Computed values

When an In atom (bonded to 4 O at 2.02 to 2.13 Å) in amorphous InGaZnO₄ cooled from the melt at 270 K/ps (non-defective cell, melt-quench realization 1) is calculated with r2SCAN with semicore states (remark: such values missed their lab check, which had only other elements; a learned potential made the glass), the ¹¹⁵In NQCC (C_Q) is -222 MHz.

We ran r2SCAN meta-GGA on an In atom (bonded to 5 O; 2.33 Å from the defect) at interstitial H (charge -1; as a hydroxyl; nearest metals In at 2.3 Å, In at 2.5 Å, Zn at 2.5 Å, In at 2.6 Å and In at 2.8 Å) in amorphous multicomponent oxide with In, Ga and Zn cations in a mole ratio of 4:2:3 (remark: such values missed their lab check, which had only other elements; a learned potential made the glass; metals trap two of the electrons, and in HSE06 such forms are almost never as stable as charge +1; the sign means little, as η is near 1) and found that its ¹¹⁵In NQCC (C_Q) is 240 MHz and its η (EFG) is 0.96.